Computed values

Compound & Space group & System & Functional & Remark & Result \\
\hline
rearranged hydroxylated h-La$_{2}$O$_{3}$(0001) (OH-terminated) + 6.7 adsorbed HF/nm² & - & 1.20 nm² cell & rev-vdW-DF2//r2SCAN+rVV10 & a rebuilt layer, which a real surface needn't reach & ΔV$_{vac}$ relative to the unmodified surface, referenced to the bulk-like potential in the slab interior 1.00 eV \\
isolated neutral Zn–I diatomic system & - & lowest electronic state found, relative to the separate atoms & scalar-relativistic r2SCAN & not checked against measurements & V(r = 1.3 Å) 44.20 eV; V(r = 1.4 Å) 28.68 eV; V(r = 1.5 Å) 18.42 eV; V(r = 1.6 Å) 11.52 eV; V(r = 1.8 Å) 3.741 eV; V(r = 2 Å) 0.281 eV \\
2×1-reconstructed (100) face of silicon with one hydrogen atom chemisorbed on every dimer atom & - & band of the N-C stretch of CH2 bonded to C and N (mixed with the N-C stretch of CH3 bonded to N; skeletal bend at Hf bonded to three N and Si; the higher in wavenumber of 2 such; 3 modes per cell) at the reacting site after the step Si-H* + Hf(NEtMe)4 → Si-Hf(NEtMe)3* + HNEtMe, 1.2 nm² cell & PBEsol & not checked against measurements; the product may have lower forms & infrared intensity I$_{⊥}$ (per cell, field perpendicular to the surface plane) 8.3 km/mol \\
α-cristobalite SiO$_{2}$(101) terminated by 4.9 non-geminal single silanol groups per nm² & - & reaction O-TaCl4* + BH3 → O-TaHCl3* + BH2Cl (ligand swap with a co-reactant; following O-H* + TaCl5 → O-TaCl4* + HCl; the grafted Ta is bonded to one O and one OH of the surface), 1.63 nm² cell & transition-state theory on RPBE//r2SCAN+rVV10 & not checked against measurements; the products lie above the transition state; the saddle may be that of another motion & log k (base 10, s⁻¹) referenced to the adsorbed state, T = 300 °C 8.8; log k (base 10, s⁻¹) referenced to the adsorbed state, T = 400 °C 9.8 \\
the reaction Al(N(CH3)2)(Me-amd)* → Al(N(CH3)2)* + Me-amd* on Al/Co-terminated CoAl(110) & - & Me-amd: N,N'-dimethylacetamidinate & optB88-vdW//rev-vdW-DF2 & this method puts whole depositions too far uphill & reaction energy at infinite separation of the adsorbed species 0.35 eV \\
clean (111) surface of iridium & - & C atom (bonded to 2 H, C and S) of intact adsorbed BuSH, coverage 0.98 per nm² & r2SCAN ΔSCF on r2SCAN+rVV10 geometries & not checked against measurements & core-level C 1s binding-energy shift (relative to C bonded to 2 H, C and S in gaseous BuSH, after adding the adsorbate-free surface's work function) -0.92 eV; initial-state part of the C 1s shift (relative to C bonded to 2 H, C and S in gaseous BuSH, after adding the adsorbate-free surface's work function) 1.59 eV; final-state (screening) part of the C 1s shift (relative to C bonded to 2 H, C and S in gaseous BuSH, after adding the adsorbate-free surface's work function) -2.51 eV \\
gas-phase reaction Rh(acac)(COD) + SiH$_{4}$ → RhH(SiH$_{3}$)(acac)(COD) & - & acac: acetylacetonate, cod: 1,5-cyclooctadiene & ωB97M-V//ωB97X-D3(BJ) & this method missed its lab check on transition metals' reaction enthalpies; a species has a lower, rearranged form & 298 K reaction enthalpy 7.8 kJ/mol; Gibbs free energy of reaction at 100 °C and 1 bar 58.8 kJ/mol; Gibbs free energy of reaction at 200 °C and 1 bar 73.0 kJ/mol; Gibbs free energy of reaction at 300 °C and 1 bar 87.1 kJ/mol; Gibbs free energy of reaction at 400 °C and 1 bar 101.0 kJ/mol \\
reaction C2* → 2 C* on Si-terminated ZrSi2(021) (axes c < a < b) & - & - & optB88-vdW//rev-vdW-DF2 & the same calculation in rev-vdW-DF2 missed its lab check; a much lower path may exist & barrier height from the adsorbed reactant to the transition state 2.17 eV \\
amorphous In-Ga oxide (In:Ga = 1:1) & - & O atom (bonded to 1 In and 2 Ga; 3.17 Å from the defect) at an O vacancy (charge +2; the missing O was bonded to 2 In and 1 Ga; nearest metals In at 2.1 Å, Ga at 2.5 Å, In at 2.6 Å, In at 3.2 Å and In at 3.3 Å) & r2SCAN & such values missed their lab check; a learned potential made the glass; includes a lasting rearrangement of the glass & C_Q(¹⁷O) 5.66 MHz; quadrupolar asymmetry 0.30 \\
removal of CO from gaseous W(CO)$_{4}$(NH$_{3}$) to leave W(CO)$_{3}$(NH$_{3}$) & - & - & r2SCAN-D4//ωB97X-D3(BJ) & not checked against measurements & bond cleavage energy at 0 K 2.05 eV \\
amorphous In$_{2}$O$_{3}$ & - & O atom (neighbours In at 2.11 Å (which has 5 O), In at 2.26 Å (5 O), In at 2.26 Å (5 O), In at 2.62 Å (6 O); 2.75 Å from the defect) at an O vacancy (charge 0; the missing O was bonded to 3 In; nearest metals In at 1.5 Å, In at 2.0 Å, In at 2.3 Å, In at 3.4 Å and In at 3.6 Å) & HSE06 ΔSCF on r2SCAN geometries & not checked against measurements; a learned potential made the glass; it may ionize in a larger cell & E$_{B}$(O 1s) − ⟨E$_{B}$(O 1s, defect-free film)⟩ -0.09 eV \\
free-standing h-BN monolayer with one hexagonal ring removed and its 6 rim atoms each terminated with one H, plus one Sn adatom & - & - & HSE06+rVV10 on r2SCAN+rVV10 geometries & the same calculation in r2SCAN+rVV10 missed its lab check & E$_{sheet}$ + E$_{free}$ atom − E$_{sheet}$+atom at the most stable site 0.64 eV; transition-state energy for penetration relative to the free atom 0.49 eV; energy change from an adatom on the pristine sheet to the most stable site -0.11 eV; transition-state energy for passing through the sheet, relative to an adatom on the pristine sheet 1.02 eV \\
a-In–Ga–Zn–O with cation ratio In:Ga:Zn = 2:1:2 & - & Zn atom (with a share of the trapped electrons; neighbours O at 1.96, 1.99 and 2.30 Å; nearest metal Zn at 2.42 Å; 3.77 Å from the defect) at interstitial H (charge -1; as a hydroxyl; nearest metals Zn at 2.6 Å, In at 2.7 Å, In at 2.7 Å, In at 2.8 Å and Zn at 3.0 Å) & r2SCAN & not checked against measurements; a learned potential made the glass; metals trap two of the electrons, and in HSE06 such forms are almost never as stable as charge +1; includes a lasting rearrangement of the glass; without the cell's charged background, about 0.2 eV higher per unit of positive charge; with the core hole its sign may differ & initial-state chemical shift of the Zn 1s binding energy from its mean in the defect-free film 0.89 eV; defect-induced initial-state shift in the Zn 1s binding energy of the same atom 0.86 eV \\
3C-SiC & F-43m, cubic & B$_{C}$-B$_{Si}$, in its lowest form at each charge & HSE06 & not checked against measurements & P$_{min}$ (q = +1, E$_{F}$ at VBM), lowest principal value of the elastic dipole tensor P$_{ij}$ (P > 0 for expansion) -5.0 eV; middle eigenvalue of the elastic dipole tensor, charge state +1, E$_{F}$ at the valence band maximum (positive for lattice expansion) 0.0 eV; P$_{max}$(q = +1, E$_{F}$ = E$_{VBM}$), largest eigenvalue of the elastic dipole tensor (positive = expansion) 2.2 eV \\
an O vacancy near the interface of amorphous HfO2 on amorphous InGaZn4O7 & - & 0.8 Å into the amorphous HfO2 from interface 2, total charge +2, reaction: H in the O vacancy + H on a nearby anion → the vacancy + H2 & r2SCAN + harmonic transition-state theory & one path at one site in one model; the reactants have a lower arrangement; only H's modes are counted, with one too many at the saddle; no tunnelling; not checked against measurements & ratio of forward rate constants for H and D, k$_{f}$(H)/k$_{f}$(D), at 125 °C 1.6; ratio of forward rate constants for H and D, k$_{f}$(H)/k$_{f}$(D), at 400 °C 1.2 \\
MoOCl$_{2}$* → MoCl$_{2}$* + O* on the Si-terminated tetragonal MoSi$_{2}$(112) surface & - & - & harmonic transition-state theory on RPBE//rev-vdW-DF2 & - & lg(k$_{fwd}$/s⁻¹) at 200 °C 9.9; lg(k$_{fwd}$/s⁻¹) at 300 °C 10.3; lg(k$_{fwd}$/s⁻¹) at 400 °C 10.7; log10(k$_{rev}$/s⁻¹) at 300 °C, per site at unit coverages 4.3 \\
polar orthorhombic (Pca21) HfO2 with Be on 3.12% of the cation sites and compensating vacancies on 1.56% of the O sites & - & (111) film at 0% biaxial strain, one quasi-random Hf31BeO63 cell & PBEsol & not checked against measurements & unit-cell parameter a 5.236 angstrom; b 5.030 angstrom; c-axis length 5.023 angstrom \\
the first transition state in the aqueous cleavage of the Si-Si bond of SiH2(OH)-SiF3 (a cluster model of silicon) by F⁻ & - & 3 further explicit waters, etchant at 1 mol/L, associative path; at this point: Si-F forms & B3LYP-D4/C-PCM & - & Si–Si_LG distance (LG: leaving group) 2.331 angstrom; magnitude of the imaginary wavenumber 86 1/cm; incipient Si–F bond length 2.257 angstrom; angle between the forming bond and the leaving-group bond 78 ° \\
Pca2_1 ZrO$_{2}$ (101) slab in vacuum (8 cation layers) & - & polar axis c, in-plane lattice relaxed, with areas as cut, with 1 × (OH⁻ added on the positive face and H⁺ added on the negative face) per 37 Å² cell & r2SCAN+rVV10 & not checked against measurements & average M–O_2c bond length on the positive polar face 2.01 angstrom; mean Bader charge of 2-coordinate oxygen at the positively polarised face -1.27 e; average M–O_3c bond length on the positive polar face 2.18 angstrom; mean Bader charge of 3-coordinate oxygen at the positively polarised face -1.33 e; mean bond length ⟨d⟩ between OH and its 2 cation neighbours on the face with positive bound charge 2.21 angstrom; mean net charge from Bader analysis of OH with 2 cation neighbours on the polarisation's positive face -0.70 e \\
P substituting for Al at the Σ3 (111)[1-10] symmetric tilt grain boundary in CsCl-type RuAl & - & 1.62 solute atoms per nm² & r2SCAN + Landauer transport & this method missed its lab check on pure metals' clean boundaries; may not be converged & solute-induced increase in specific grain boundary resistance -0.15 fΩ m²; specific resistance 1.35 fΩ m²; average reflection probability R 65.2 %; area-normalized Landauer conductance 0.4827 ×10¹⁵ S/m² \\
interstitial O in amorphous In-Zn oxide (In:Zn = 1:1) & - & at a site where it rests at charge 0 as a peroxide ion, with O bonded to Zn at 1.98 Å, Zn at 2.10 Å, In at 2.62 Å, and O bonded to Zn at 2.03 Å, In at 2.11 Å & HSE06 & a learned potential made the glass; not checked against measurements, and a related check on crystals missed; a single hole may be bound too weakly; one site in one model & E$_{c}$ − ε(0/-1) -0.07 eV; E$_{c}$ − ε(-1/-2) 1.04 eV; ε(0/-1) − E$_{v}$ 1.94 eV; ε(-1/-2) − E$_{v}$ 0.83 eV \\
rocksalt-structured AlN with substitutional Ge (6.25% of cation sites) and charge-compensating cation vacancies (2.08% of cation sites) & - & stress-free, one quasi-random Al44Ge3N48 cell & PBEsol & not checked against measurements & unit-cell parameter a 4.054 angstrom \\
the reaction SiHI3* → SiHI2* + I* on Co/Si-terminated CoSi(100) & - & - & RPBE//rev-vdW-DF2 & an adsorbate has partly split; the barrier may be too low, as DFT didn't follow the whole path; it probably has a faster way to split & barrier height from the adsorbed reactant to the transition state 0.19 eV \\
a-In–Ga–Zn–O with cation ratio In:Ga:Zn = 5:1:3 & - & O atom (neighbours In at 2.11 Å (which has 5 O), In at 2.15 Å (6 O), In at 2.31 Å (6 O)), defect-free, quenched sample 1 & HSE06 ΔSCF on r2SCAN geometries & not checked against measurements; a learned potential made the glass & E$_{B}$(O 1s) − ⟨E$_{B}$(O 1s, defect-free film)⟩ -0.58 eV \\
amorphous InGaZnO4 of low density (4.75 g/cm³) & - & O atom (bonded to 1 In, 1 Ga and 1 Zn at 1.87 to 2.20 Å), defect-free, quenched sample 7 & r2SCAN with semicore states & such values missed their lab check; a learned potential made the glass & C_Q(¹⁷O) -2.92 MHz \\
unmodified HfO$_{2}$(001) in the monoclinic phase & - & ordered monolayer of the sulfonic acid C12H26O3S (R-SO3H → RSO3* + H*, R = dodecyl, H* on a surface anion), 3.79 molecules per nm², 1 per cell & optB88-vdW on rev-vdW-DF2 geometries & this kind of calculation missed its lab check; such changes were mostly too negative & coating-induced work function change Δφ from the vacuum level shift under flat-band conditions -1.29 eV \\
wurtzite AlN with B on 8.33% of the cation sites, with the dopants filling whole columns along c & - & stress-free, Al44B4N48 cell, uniform polarization reversal through the layered hexagonal structure & LDA & not checked against measurements & ferroelectric switching barrier 286.2 meV per formula unit; relative energy of the reversed state (initial state = 0, dopants not redistributed) 0.0 meV per formula unit \\
gas-phase dissociative electron attachment e⁻ + GeMeI2 → GeI2 + CH3⁻ & - & - & CCSD(T)//ωB97X-D3(BJ) & not checked against measurements & thermochemical threshold E$_{th}$(0 K) 1.37 eV \\
saddle point of the gas-phase MoCl$_{5}$ + c-(CH$_{2}$SiH$_{2}$CH$_{2}$SiH$_{2}$) → Mo(CH$_{2}$SiH$_{2}$CH$_{2}$SiH$_{2}$Cl)Cl$_{4}$ reaction & - & doublet path; second reactant: a molecular model of a carbosilane ring of two Si; surface modeled: a low-k organosilicate & ωB97X-V & - & magnitude of the imaginary wavenumber 258 1/cm; Cl–Si bond length (additional bond between the reactants) 2.91 angstrom; Mayer bond order of the additional Cl–Si bond between the two reactants 0.14; net charge of the first reactant fragment from Hirshfeld population analysis -0.07 e; N$_{α}$ − N$_{β}$ on the first reactant fragment 1.00 \\
bare W(100) & - & one impact of a neutral 15 eV He atom, incident along the normal, on a line that passes 1.86 Å from W at the top and 1.99 Å from W at the top, slab at 0 K & r2SCAN molecular dynamics & one trajectory, not a mean & E$_{kin}$ of the remaining atoms at the final time step (125 fs) 1.94 eV; final ΔE$_{pot}$ (t = 125 fs) 1.43 eV; energy lost to the surrounding solid (modeled as damping) by the end of the simulation at 125 fs 0.23 eV \\
isolated neutral S–Pb diatomic system & - & lowest electronic state found, relative to the separate atoms & scalar-relativistic r2SCAN & not checked against measurements & V(r = 0.7 Å) 645.1 eV; V(r = 0.8 Å) 391.4 eV; V(r = 0.9 Å) 242.7 eV \\
P at the metal/ceramic-type coincidence boundary joining Ir(111) to the Si-terminated (111) face of 3C-SiC & - & one solute atom per 0.77 nm², matched at 4:3 surface cells, rotated by 30°, SiC strained by 1.9% and 1.9% & PBEsol & the same calculation in r2SCAN missed its lab check; an idealized interface, with no sites tried inside the SiC; the conductor would break within itself first & Rice-Wang change in work of separation per solute atom, solute on the Ir fracture surface (negative if embrittling) -2.21 eV \\